DFT results

TASK gives K1 Lu1 S2 (R-3m, #166) a me* of 0.54 m_0.
r2SCAN meta-GGA predicts that Ba1 Ca1 Pb1 (P4/nmm, #129) has a me* of 0.18 m_0.
DFT-LDA predicts that Br2 Pd1 S6 (P-1, #2) (ε_[001] = -0.5%, uniaxial) has a me* of 1.07 m_0.
rVV10 predicts that C10H16N2O3Se4 (C2/c, #15) has a me* of 4.72 m_0.